First-principles data

| formula | symmetry | case | theory | remark | surface energy [J/m2] |
|---|---|---|---|---|---|
| ordered Hg$_{0.75}$Zn$_{0.25}$Te | No. 160 | (11$\bar{2}$0)-oriented surface, 4.5 Å thick | PBEsol+D3 | doubtful: it includes the strain energy of another functional's geometry | 0.40 |
| Zr$_4$InC$_2$S | No. 187 | (11$\bar{2}$0)-oriented surface, 8.4 Å thick | r2SCAN+D3(BJ) | - | 2.50 |
| ZrTiN | No. 12 | (001)-oriented surface, 19.7 Å thick | HSE12s | doubtful: it includes the strain energy of another functional's geometry | 1.90 |
| AuCuIn | I4mm | (110) surface, 9.6 Å film | BLYP | doubtful: it includes the strain energy of another functional's geometry | -0.16 |
| CaNi$_2$In$_2$ | No. 12 | (010)-oriented surface, 11.9 Å thick | r2SCAN+rVV10 | - | 1.28 |
| CeTi$_2$O$_6$ | No. 162 | (10$\bar{1}$1)-oriented surface, 13.0 Å thick | SCAN+rVV10 | doubtful: it includes the strain energy of another functional's geometry | 1.06 |
| PtCu | No. 141 | (001)-oriented surface, 15.2 Å thick | PBEsol | - | 2.12 |
| BaMgCu | No. 129 | (100)-oriented surface, 8.7 Å thick | r2SCAN | - | 0.64 |
| Ba2HgO2Br2 | C2/m | (010) surface, 10.6 Å film | HSE06 | - | 0.42 |
| AgInSn$_3$ | No. 12 | (110)-oriented surface, 12.7 Å thick | PET-MAD-S 1.6 (machine-learned potential) | - | 0.46 |
| Ba$_4$CuZn | No. 123 | (101)-oriented surface, 11.5 Å thick | r2SCAN | - | 0.44 |
| BaCaZn$_2$Ge$_2$ | No. 164 | (11$\bar{2}$0)-oriented surface, 4.3 Å thick | PET-OMAD-S (machine-learned potential) | - | 0.76 |